Tl₂Pb₂Se₃ (C2/m, no. 12), (110) surface, 8.2 Å film | r²SCAN+SOC | CBM depth below vacuum: 3.49 eV
Cd₃HgZnS₅ (R3m, no. 160), (112̄0) surface, 8.1 Å film | PBEsol+D3 | CBM depth below vacuum: 4.07 eV
Ga₂Al₂AsSb₃ (Cm, no. 8), (010) surface, 4.3 Å film | DFT (r2SCAN) | CBM depth below vacuum: 3.67 eV
Sn₄GeS₅Se₅ (Cm, no. 8), two-dimensional crystal, 1 layer | PBEsol+D3(BJ) (remark: doubtful) | CBM depth below vacuum: 5.46 eV
Ta2NbO6 (P42/mnm), (101) surface, 8.6 Å film | hybrid DFT (HSE06) | CBM depth below vacuum: 4.46 eV
CsNaZnS2 (C2/c), (001) surface, 8.2 Å film | DFT (r2SCAN) | CBM depth below vacuum: 1.94 eV
SnGe₂ (Imma, no. 74), (110) surface, 9.9 Å film, hydrogen-capped | DFT (LDA) | CBM depth below vacuum: 3.80 eV
SrAg₂Te₂ (C2/c, no. 15), (001) surface, 10.1 Å film | DFT (r2SCAN) | CBM depth below vacuum: 3.02 eV
Hg₃ZnTe₄ (R3m, no. 160), (112̄0) surface, 4.5 Å film | DFT (PBEsol) | CBM depth below vacuum: 3.59 eV
CaOBr (C2/m, no. 12), two-dimensional crystal, 3 layers | rVV10 | CBM depth below vacuum: 5.05 eV
Sr₂CaIn₂As₄ (C2/m, no. 12), (010) surface, 8.5 Å film | hybrid DFT (HSE06) | CBM depth below vacuum: 3.47 eV
Rb4Au2O (C2/m), (010) surface, 6.5 Å film | r²SCAN+D3(BJ) | CBM depth below vacuum: 1.58 eV
Mg₂Cd₃Te₅ (R3m, no. 160), (112̄0) surface, 6.9 Å film | DFT (r2SCAN) | CBM depth below vacuum: 3.42 eV
CaPb2Te3 (P-3m1), (10-10) surface, 11.8 Å film | HISS | CBM depth below vacuum: 3.93 eV
AsP, two-dimensional crystal | DFT (PBEsol) (remark: doubtful) | CBM depth below vacuum: 4.27 eV
Al₄PAs₃ (P3m1, no. 156), (112̄0) surface, 7.9 Å film | hybrid DFT (HSE06) | CBM depth below vacuum: 3.63 eV
Ag₂SnTe₃ (Cmc2₁, no. 36), (110) surface, 13.5 Å film | DFT (PBEsol) | CBM depth below vacuum: 4.61 eV
CuBiSF₂ (Cmcm, no. 63), (100) surface, 5.8 Å film | hybrid DFT (HSE06) | CBM depth below vacuum: 3.64 eV
WV₂O₆ (P4₂/mnm, no. 136), (001) surface, 17.2 Å film | hybrid DFT (HSE06) (remark: doubtful: the cells may differ in a second way, such as a distortion that only some of them made, so their differences needn't come from the stated change) | CBM depth below vacuum: 3.66 eV
SrCaHgAs₂ (Cmc2₁, no. 36), (010) surface, 17.0 Å film | PBEsol+D3 | CBM depth below vacuum: 2.01 eV
CaHgO₂ (P6₃/mmc, no. 194), (112̄0) surface, 3.6 Å film | r²SCAN+D3(BJ)-ATM | CBM depth below vacuum: 2.36 eV
Ti₂VO₆ (Pnnm, no. 58), (100) surface, 4.7 Å film | hybrid DFT (HSE06) | CBM depth below vacuum: 4.88 eV
YScCTe (P6₃mc, no. 186), (112̄0) surface, 7.3 Å film | hybrid DFT (HSE06) (remark: doubtful: this k-mesh is coarse for a metal) | CBM depth below vacuum: 2.96 eV
α-sodium metathioantimonite, (001) surface, 11.3 Å film | PBEsol+D3 | CBM depth below vacuum: 3.92 eV
Ge₅SSe₃Te (R3m, no. 160), (112̄0) surface, 7.9 Å film | BLYP | CBM depth below vacuum: 3.65 eV
RbAmO2F2 (R-3m), (11-20) surface, 4.2 Å film | HSE12s | CBM depth below vacuum: 2.28 eV
Pb5SnS6 (C2/m), (010) surface, 18.7 Å film | DFT (LDA) (remark: doubtful: the k-points may have missed a band edge, or a crossing of bands) | CBM depth below vacuum: 4.23 eV
Zn4S3Te (R3m), (11-20) surface, 9.8 Å film | hybrid DFT (HSE06) | CBM depth below vacuum: 3.30 eV
Ga₅N₂As₂Sb (R3m, no. 160), (112̄0) surface, 5.6 Å film | WC | CBM depth below vacuum: 4.36 eV
Mg₂ZrO₄ (C2/m, no. 12), (010) surface, 8.3 Å film | MVS | CBM depth below vacuum: 2.10 eV
BaSiSe3 (C2/m), (001) surface, 21.3 Å film | rev-vdW-DF2 | CBM depth below vacuum: 2.88 eV
Sb4Se3Te3 (Cm), sheet, 2 layers | r²SCAN+D3(BJ) (remark: doubtful) | CBM depth below vacuum: 4.67 eV